Computed values

According to rigid-ion Morse (force field), tetragonal GeSiO4 in No. 109 has a mean atomic volume of 8.9 A^3/atom.
At the DFT (LDA) level, B2 CoAl in Pm-3m shows a mean atomic volume of 11.0 A^3/atom.
At the DFT-PBEsol level, K2NiF4-type Ba2RuO4 (ε_[100] = -2%, uniaxial) shows a mean atomic volume of 14.8 A^3/atom.
At the DFT-PBE level, monoclinic Ge2COS in No. 9 shows a mean atomic volume of 18.2 A^3/atom.